Computed values

[ωB97M-V//ωB97X-D3(BJ)] Br atom loss from gaseous TeO2Br2 to form TeO2Br (remark: not checked against measurements): bond dissociation energy at 0 K = 1.62 eV
[RPBE//rev-vdW-DF2] C-covered W(110) surface (atomic C adlayer), periodic surface cell of 1.14 square nanometres (remark: the surface itself rearranges; lies above a mixture of thinner and denser layers in rev-vdW-DF2): mean formation energy per adsorbate (8.8 per nm², against CH4(g) and H2(g)) = 1.33 eV, mean formation energy per adsorbate (9.7 per nm², against CH4(g) and H2(g)) = 1.32 eV
[harmonic transition-state theory on r²SCAN+rVV10//rev-vdW-DF2] CCHCH2CO* dissociation to CCHCHCO* + H* at the (0001) surface of ruthenium (remark: the same calculation in rev-vdW-DF2 missed its lab check on barriers): log10 of the forward rate constant in s⁻¹ (200 °C) = 11.6, log10 of the forward rate constant in s⁻¹ (300 °C) = 11.8, log10 of the forward rate constant in s⁻¹ (400 °C) = 11.9, log10 of the backward rate constant in s⁻¹ (300 °C, per site at unit coverages) = 6.2
[vdW-DF2] TaCl5 adsorbed on bare NiAl(110), coverage 1.08 per nm², intact (remark: the same calculation in r2SCAN+rVV10 missed its lab check): adsorption energy (negative if bound) = -0.63 eV
[HSE06 on r²SCAN geometries] Si [Fd-3m, no. 227], ordered substitutional alloy with As occupying 1/32 of the Si sites, charge-neutral Si31As cell with I-43m symmetry, under [111] uniaxial tensile stress, remaining stresses zero (remark: not checked against measurements; a rough estimate, from a coarse k-mesh; earlier instabilities weren't tested): ideal tensile strength (estimated at r2SCAN's peak strain) = 20.0 GPa
[one-shot HSE06 on r²SCAN+rVV10 orbitals and geometries] free-standing HfO2 slab (parent phase: polar orthorhombic Pca21, orientation: (111), cation layers: 5), in-plane lattice biaxially strained by -3%, c is the polar axis, negative face decorated with H⁺ and positive face with OH⁻, each at 1 per 42 Å² (remark: not checked against measurements; sensitive to the arrangement of H; the k-mesh can miss a band edge): ionisation energy (polarization's positive face) = 7.32 eV, ionisation energy (polarization's negative face) = 7.28 eV, electron affinity (polarization's positive face) = 1.42 eV, electron affinity (polarization's negative face) = 1.38 eV, calculated band gap (counting any surface states) = 5.90 eV
[HSE06 on r²SCAN+rVV10 geometries] non-polar orthorhombic (Pbcn) HfO2 with Te on 12.5% of the cation sites, stress-free, one quasi-random Hf28Te4O64 cell (remark: not checked against measurements): calculated band gap (counting any defect levels) = 4.76 eV
[LAK on r²SCAN geometries] amorphous InGaZnO4, In atom (with a share of the trapped electrons; neighbours O at 2.21, 2.22, 2.22 and 2.25 Å; H at 1.97 Å; nearest metal In at 2.87 Å; 1.97 Å from the defect) at an O vacancy holding one H (charge -1; as H on metal; the missing O was bonded to 2 In and 1 Zn; nearest metals In at 2.0 Å, In at 2.1 Å, Zn at 2.4 Å, Ga at 2.8 Å and Ga at 2.9 Å) (remark: such values missed their lab check, which had only other elements; a learned potential made the glass; metals trap two of the electrons, and in HSE06 such forms are almost never as stable as charge +1; the sign means little, as η is near 1): quadrupole coupling C_Q of ¹¹⁵In = -82 MHz, field-gradient asymmetry η = 0.99
[r²SCAN+rVV10//rev-vdW-DF2] SiN(a) → N(a) + Si(a) dissociation step on the Mo(110) facet (remark: the same calculation in rev-vdW-DF2 missed its lab check): activation barrier from the adsorbed reactant = 0.30 eV
[r²SCAN with HSE06 band edges] zincblende CdS, sulfur-site arsenic, under the most favourable growth conditions for the dopant, Δμ_As = -0.1 eV and Δμ_S = -1.38 eV relative to the elemental phases (remark: the defect may not keep this charge in a larger cell; an unsure finite-size correction; not checked against measurements): formation energy with Fermi level at valence band top (charge +4) = 0.40 eV
[rev-vdW-DF2] Si0.5Ge0.5(100), with OH on each dimer's Si and H on its Ge, on alternate sides of the row, band of the Ge-H stretch of GeH bonded to two Ge and Si (mixed with the Ge-H stretch of GeH bonded to Ge and two Si; one mode per cell), slab model with a cell area of 1.2 nm² (remark: one random arrangement of the alloy): mean length of the stretching bonds = 1.557 Å
[DFT-r2SCAN] cubic GaAs, missing gallium atom neighboring gallium-site silicon, in the q = -2 charge state: Bader charge of As (one atom 4.2 Å from the defect's centre) = -0.76 e, Bader charge of Ga (one atom 4.4 Å from the defect's centre) = 0.63 e, Bader charge of Ga (mean over 4 atoms 5.2 Å from the defect's centre) = 0.63 e, Bader charge of Ga (one atom 5.9 Å from the defect's centre) = 0.64 e
[DFT-PBEsol] scandium-doped wurtzite GaN (25% of cation sites), unstressed, disorder represented by a single Ga36Sc12N48 quasirandom cell: lattice constant a = 3.268 Å, lattice constant c = 5.197 Å
[DFT-r2SCAN] amorphous In-Ga-Zn-O (In:Ga:Zn = 1:3:6), Zn atom (bonded to 4 O; 2.61 Å from the defect) at an O vacancy holding one H (charge -1; as H on metal; the missing O was bonded to 1 Ga and 2 Zn; nearest metals Ga at 1.5 Å, Zn at 1.7 Å, Zn at 1.8 Å, Zn at 2.7 Å and Ga at 3.3 Å) (remark: such values missed their lab check; a learned potential made the glass; metals trap two of the electrons, and in HSE06 such forms are almost never as stable as charge +1): quadrupole coupling C_Q of ⁶⁷Zn = 28.2 MHz, field-gradient asymmetry η = 0.24
[transition-state theory on rev-vdW-DF2//r²SCAN+rVV10] amorphous TiO2 with 4.1 OH per nm², carrying the product of Ru(dmbd)(CO)3 → Ru(dmbd)(CO)2* + CO, reaction Ru(dmbd)(CO)2* + H2 → Ru(dmbd)(CO)2(H2) (which leaves the surface), 1.46 nm² cell, gas at 10 Pa (remark: not checked against measurements; one patch of a glass that a learned potential made): Arrhenius activation energy of the reaction from the adsorbed state (250 °C) = 0.61 eV, log10 of the rate constant of the reaction from the adsorbed state in s⁻¹ (250 °C) = 7.0, log10 of the reverse rate constant in s⁻¹ (250 °C) = 9.1, log10 of the reaction probability per collision (250 °C) = -5.6
[HSE06-D3(BJ)//r²SCAN+rVV10 with a ωB97M-V cluster correction] SiO2(0001) (α-quartz, 9.7 geminal SiOH/nm²), etch step (*O)2SiF(OH) + HF(g) → (*O)2SiF2 + H2O(g) (HF replacing OH), lateral cell size: 1.44 nm² (remark: r2SCAN+rVV10 missed its lab check on barriers): activation barrier (from the adsorbed state) = 1.07 eV, transition-state energy (relative to the separated reactants) = 0.57 eV, reverse barrier (from the adsorbed products) = 0.72 eV